{"compound": "TaMoC2", "space_group": "Imm2", "system": "(100) surface, 8.8 Å film", "method": "DFT (PBEsol)", "surface energy [J/m²]": 3.18}
{"compound": "(010)-oriented ZrPtSi surface", "space_group": "Pnma, orthorhombic", "system": "slab thickness = 5.9 Å", "method": "SCAN", "remark": "doubtful: it includes the strain energy of another functional's geometry", "surface energy [J/m²]": 2.46}